Calculated properties

With DFT (PBEsol), we obtain for InGaAl4N6 (indium gallium aluminum nitride) (P3m1) (at 2.5 GPa) a mean electron effective mass of 0.30 electron masses.
With DFT (PBEsol), we obtain for CoPtNi (Imm2) a density of states within about 0.2 eV of the Fermi level of 1.002 states/eV per atom, a mean Fermi velocity of 3.094 10⁵ m/s, a spin polarisation near the Fermi level of -62.69 % and a largest spin moment on one atom of 1.865 μB.
Calculations on Ba<sub>2</sub>ZrTiO<sub>6</sub> (Amm2) (+2% biaxial strain in the (100) plane) with HSEsol yield a theoretical smallest direct gap of 4.877 eV.
With PET-OMAD-S (machine-learned potential), we obtain for CuPt<sub>7</sub> (Fm-3m) (+0.5% uniaxial strain along [110]) an energy relative to the unstrained cell of 0.227 meV/atom and a uniaxial stress, positive in tension of 0.947 GPa.
Calculations on Zr2WTiSi4 (Pm) (-2.4% uniaxial strain along [100], other dimensions held) with r2SCAN meta-GGA yield a density of states within about 0.2 eV of the Fermi level of 0.479 states/eV per atom, an energy relative to the unstrained cell of 10.42 meV/atom and a uniaxial stress, positive in tension of -8.783 GPa.
Calculations on Li3GaN2 (I41/amd) with PET-OMat-S+D3(BJ) (machine-learned potential) (remark: without LO-TO splitting) yield a highest zone-center phonon frequency of 964 cm⁻¹.
With DFT (PBE), we obtain for Ba2ScSbO6 (P4/mmm) (remark: doubtful: it includes the strain energy of another functional's geometry) a formation energy of -2.60 eV per atom.
Calculations on Sr<sub>2</sub>ZrRuO<sub>6</sub> (P4/mmm) with r2SCAN meta-GGA (remark: not the ground state) yield a volume of 13.3 Å³ per atom.